Ba2MgPuO6 (Fm-3m): theory against experiment

Formation energy: calculated: r2SCAN -3.04 eV/atom; r2SCAN+U -3.049 eV/atom | expt.: -2995.8 kJ/mol, or -3.1049 eV/atom (formation enthalpy, single crystal, 298.15 K)